DFT results

HSE06 predicts that Al2PBi (I-42d) (under uniaxial strain of -3% in the [001] direction) has a theoretical Eg (direct) of 1.260 eV.
r²SCAN+D3(BJ)+SOC gives Sc3In3Ga2N8 (P2/m) (+2.4% biaxial strain in the (010) plane) a theoretical Eg (direct) of 1.799 eV.